Computed values

* CoRh (#187), ε<sub>biax</sub> = +2% in the (0001) plane: PBEsol lattice strain perpendicular to the (0001) planes -1.175 %
* GeBi<sub>2</sub>Te<sub>4</sub> (#160), ε<sub>biax</sub> = +1.5% in the (0001) plane: rVV10 lattice strain perpendicular to the (0001) planes -1.612 %
* In<sub>6</sub>HgAg (#187), ε<sub>biax</sub> = -1.5% in the (0001) plane: PBEsol lattice strain perpendicular to the (0001) planes 1.468 %
* NiCoMn<sub>2</sub>Ge<sub>2</sub> (#187), ε<sub>biax</sub> = -1% in the (0001) plane: PBEsol lattice strain perpendicular to the (0001) planes 0.626 %
* Mo<sub>2</sub>SeTe<sub>3</sub> (#156), ε<sub>biax</sub> = -2.25% in the (0001) plane: PBE+D3(BJ) lattice strain perpendicular to the (0001) planes 1.024 %
* NaLiS2 (P63/mmc), +2.25% biaxial strain in the (0001) plane: PBE lattice strain perpendicular to the (0001) planes -0.982 %
* GeSi7 (R3m), -0.8% biaxial strain in the (0001) plane: PBEsol lattice strain perpendicular to the (0001) planes 0.371 %
* ZrHfAl<sub>4</sub>C<sub>5</sub> (#160), ε<sub>biax</sub> = +1.6% in the (0001) plane: PBE lattice strain perpendicular to the (0001) planes -0.673 %
* NiAs<sub>2</sub>O<sub>6</sub> (#162), ε<sub>biax</sub> = +1% in the (0001) plane: PBE lattice strain perpendicular to the (0001) planes -0.643 %
* MoP (P-6m2), -0.75% biaxial strain in the (0001) plane: PBE lattice strain perpendicular to the (0001) planes 0.459 %
* Re<sub>2</sub>BiCsO<sub>8</sub> (#164), ε<sub>biax</sub> = +1.5% in the (0001) plane: r2SCAN lattice strain perpendicular to the (0001) planes -1.721 %
* Sb<sub>2</sub>STe<sub>2</sub> (#156), ε<sub>biax</sub> = -1.2% in the (0001) plane: PBE+D3(BJ) lattice strain perpendicular to the (0001) planes 1.322 %
* ilmenite FeTiO<sub>3</sub> (#148), ε<sub>biax</sub> = +1% in the (0001) plane: PBE lattice strain perpendicular to the (0001) planes -1.002 %
* Zn<sub>4</sub>MgS<sub>5</sub> (#160), ε<sub>biax</sub> = -1.5% in the (0001) plane: PBEsol lattice strain perpendicular to the (0001) planes 0.999 %
* NiAs-type molybdenum mononitride, ε<sub>biax</sub> = +0.75% in the (0001) plane: PBEsol lattice strain perpendicular to the (0001) planes -0.435 %
* 2H-carborundum (#186), ε<sub>biax</sub> = -0.75% in the (0001) plane: r2SCAN lattice strain perpendicular to the (0001) planes 0.131 %